Calculated properties

We ran DFT-HSE06 on ordered Ga₀.₇₅Al₀.₂₅Sb₀.₂₅As₀.₇₅ (#25) and found that its theoretical bandgap energy is 1.06 eV. When Mg1 Na2 Si1 Te4 (#121) (in the Na₂MgSiSe₄ lattice) is calculated with DFT-PBEsol, the theoretical bandgap energy is 0.28 eV. We ran HISS+SOC on Ba₂SrMg intermetallic (#216) and found that its theoretical bandgap energy is 0.00 eV. We ran HISS on ordered Ge₀.₄Si₀.₆ (#44) and found that its theoretical bandgap energy is 1.22 eV.